Computed values

SrPd₂Si in Cmcm, orthorhombic was studied in r2SCAN meta-GGA, where its average Bader volume of Sr equals 19.8 Å^3, its average Bader volume of Pd equals 23.6 Å^3 and its average Bader volume of Si equals 15.9 Å^3.
Ca2Cu3AgGe4 in P-4m2 was studied in r2SCAN meta-GGA, where its average Bader volume of Ca equals 13.8 Å^3, its average Bader volume of Cu equals 16.1 Å^3, its average Bader volume of Ag equals 20.1 Å^3 and its average Bader volume of Ge equals 21.1 Å^3.